Computed values

| compound | symmetry | case | method | remark | calculated smallest direct gap [eV] | experimental value |
|---|---|---|---|---|---|---|
| Pb3CdS2Se2 | R3m | - | r²SCAN | - | 0.870 | - |
| CaIrO3-type Al2O3 | Cmcm | at 3 GPa | PBEsol | - | 4.608 | Al2O3 (α (sapphire), R-3c) at ambient pressure: band gap 8.8 eV |
| Ag2ScAlO4 | R-3m | - | PBEsol | - | 2.295 | - |
| CaCdCu4O6 | P21/m | - | r2SCAN0 | doubtful: the k-points may have missed a band edge, or a crossing of bands | 0.334 | - |